Computed values

Task: estimate the TPSS result for PdPt2Sb2 (space group R-3m, no. 166).
Answer: DOS near EF (about ±0.2 eV) 0.367 states/eV per atom

Task: estimate the r²SCAN+rVV10 result for HfIrCu (space group Cmcm, no. 63) (-1.5% (010) biaxial strain).
Answer: DOS near EF (about ±0.2 eV) 0.516 states/eV per atom, strain energy per atom 6.621 meV atom⁻¹ and average in-plane stress (tensile positive) -4.617 GPa

Task: estimate the PBEsol result for IrPt (space group P4/nmm).
Answer: DOS near EF (about ±0.2 eV) 1.111 states/eV per atom and average electron speed at the Fermi level 4.552 10⁵ m/s

Q: What does HSE06 give for LaRh2B2O (space group I4/mmm, no. 139) (strained +4.5% in shear between [110] and [001])?
A: The DOS near EF (about ±0.2 eV) is 0.278 states/eV per atom, the strain energy per atom is 7.399 meV atom⁻¹ and the shear stress is 4.306 GPa.

Task: estimate the HSE06 result for Hf2ZrCN2 (space group P3m1, no. 156).
Answer: DOS near EF (about ±0.2 eV) 0.223 states/eV per atom, modulus of rigidity (Hill average) 185.5 GPa, VRH Young's modulus 450.6 GPa, C11 505.3 GPa, C12 137.8 GPa and C13 151.8 GPa

Task: estimate the LDA result for NbTaV (space group Imma) (+1.5% shear strain between [100] and [001]).
Answer: DOS near EF (about ±0.2 eV) 1.301 states/eV per atom

Q: What does SOGGA give for LuNi2Si2 (space group I4/mmm) (-2% uniaxial strain along [100])?
A: The DOS near EF (about ±0.2 eV) is 0.641 states/eV per atom, the strain energy per atom is 3.325 meV atom⁻¹ and the longitudinal stress in uniaxial tension (+) or compression (−) is -3.612 GPa.

Task: estimate the PBEsol result for ScInOSe2 (space group P4/nmm, no. 129).
Answer: DOS near EF (about ±0.2 eV) 0.305 states/eV per atom, modulus of rigidity (Hill average) 23.06 GPa, VRH Young's modulus 60.27 GPa, Poisson's ratio (Voigt–Reuss–Hill average) 0.307, isotropic aggregate VP 3.867 km/s and transverse acoustic velocity vT in polycrystalline form 2.040 km/s

Q: What does PBEsol+SOC give for CuGeP2 (space group I-42d, no. 122)?
A: The DOS near EF (about ±0.2 eV) is 0.495 states/eV per atom.

Task: estimate the HSE06 result for TiV5 (space group C2/m) (remark: doubtful: it relaxed to a cell whose proportions differ from the given one's by over 8%).
Answer: DOS near EF (about ±0.2 eV) 1.018 states/eV per atom

Task: estimate the r²SCAN-L result for Sn2PtS3Te3 (space group P3m1, no. 156).
Answer: DOS near EF (about ±0.2 eV) 0.216 states/eV per atom

Task: estimate the PBEsol result for ScHfC2 (space group P63/mmc, no. 194).
Answer: DOS near EF (about ±0.2 eV) 0.472 states/eV per atom, modulus of rigidity (Hill average) 110.7 GPa, VRH Young's modulus 280.1 GPa, C11 332.0 GPa, C12 119.9 GPa and C13 154.5 GPa

Task: estimate the LDA result for In3P2As (space group P-3m1, no. 164) (+1% [0001] uniaxial strain).
Answer: DOS near EF (about ±0.2 eV) 0.502 states/eV per atom

Q: What does mTASK give for GaBiSe4 (space group Cmmm)?
A: The DOS near EF (about ±0.2 eV) is 0.703 states/eV per atom.

Task: estimate the LDA result for V2MoPd (space group P4/nmm, no. 129) (using the V2MoAu cell parameters).
Answer: DOS near EF (about ±0.2 eV) 0.795 states/eV per atom

Task: estimate the r²SCAN result for TaV2W2Mo (space group Amm2, no. 38) (using the TaNb2W2Mo cell parameters).
Answer: DOS near EF (about ±0.2 eV) 1.015 states/eV per atom, Drude plasma energy ħω_p averaged over directions 5.646 eV and directionally averaged resistivity–mean free path product 7.574 10⁻¹⁶ Ω m²